Simulation summary

Within r²SCAN+SOC, W substituting for Zr in ZrAgZn2 in P4/mmm (1 in 8) is found to have a DOS near E<sub>F</sub> (about ±0.4 eV) of 0.476 states/eV per atom.
MoSi2-type AlAu<sub>2</sub> was studied in AM05, where its DOS near E<sub>F</sub> (about ±0.4 eV) equals 0.234 states/eV per atom.
A neutral Ge-on-C antisite (site 1 of 3) in Ge8Si5C3 in Cm (48-atom cell) was studied in r²SCAN+rVV10, where its DOS near E<sub>F</sub> (about ±0.4 eV) equals 0.089 states/eV per atom.
Zn-site Cd in ZnCu<sub>3</sub> in I4/mmm (1 out of 9) was studied in HSE06, where its DOS near E<sub>F</sub> (about ±0.4 eV) equals 0.227 states/eV per atom.
BaPd6Sb4 in P-6m2 was studied in r²SCAN-L, where its DOS near E<sub>F</sub> (about ±0.4 eV) equals 0.497 states/eV per atom.
Within r2SCAN, a neutral vacant Hf site (8-fold site) in Pt<sub>3</sub>Hf<sub>5</sub> in P6<sub>3</sub>/mcm (32-site supercell) is found to have a DOS near E<sub>F</sub> (about ±0.4 eV) of 0.743 states/eV per atom.
Within r2SCAN, S substituting for O in CeZnPO in R-3m (1 in 8) is found to have a DOS near E<sub>F</sub> (about ±0.4 eV) of 0.407 states/eV per atom, a degree of spin polarisation around E<sub>F</sub> of 94.41 %, a net spin magnetic moment per cell of 8 μ_B and a largest local spin magnetic moment μ<sub>spin</sub> of 0.953 μ_B.
Rh2AsBi in P21/c was studied in rev-vdW-DF2, where its DOS near E<sub>F</sub> (about ±0.4 eV) equals 0.557 states/eV per atom.
Within r²SCAN+SOC, a neutral vacant S site in Cu<sub>3</sub>AsS<sub>4</sub> in P-43m (32-site supercell) is found to have a DOS near E<sub>F</sub> (about ±0.4 eV) of 0.328 states/eV per atom.
Within HSE06, a neutral vacant Ti site (site 3 of 3) in WTiCN in P3 (36-site supercell) is found to have a DOS near E<sub>F</sub> (about ±0.4 eV) of 0.292 states/eV per atom.
Ga-site Sn (10-fold site) in Ga<sub>4</sub>Ir<sub>2</sub>Sc in R-3m (1 out of 16) was studied in r2SCAN, where its DOS near E<sub>F</sub> (about ±0.4 eV) equals 0.411 states/eV per atom.
Neutral Au on the Pd site (next to 2 Au and 10 Pd) in AuPd<sub>8</sub> in I4/mmm (27-site supercell) was studied in r²SCAN+SOC, where its DOS near E<sub>F</sub> (about ±0.4 eV) equals 1.520 states/eV per atom.
PtTi<sub>2</sub>Si<sub>2</sub> in P4/mbm was studied in PBEsol, where its DOS near E<sub>F</sub> (about ±0.4 eV) equals 0.602 states/eV per atom.
Ga-site Si (12-fold site) in Ga<sub>12</sub>PtY<sub>4</sub> in Im-3m (1 out of 24) was studied in PBEsol, where its DOS near E<sub>F</sub> (about ±0.4 eV) equals 0.281 states/eV per atom.
FeNbP in Pnma was studied in HSE06, where its DOS near E<sub>F</sub> (about ±0.4 eV) equals 0.214 states/eV per atom.
A neutral vacant Nb site (site 1 of 2) in ordered Hf<sub>0.5</sub>Ti<sub>0.5</sub>NbO<sub>4</sub> in Pmm2 (24-site supercell) was studied in r2SCAN, where its DOS near E<sub>F</sub> (about ±0.4 eV) equals 0.462 states/eV per atom.